Within HSE06, Nb3CN2 [P2_1] is found to have a DOS near E_F (about ±0.4 eV) of 0.270 states/eV per atom.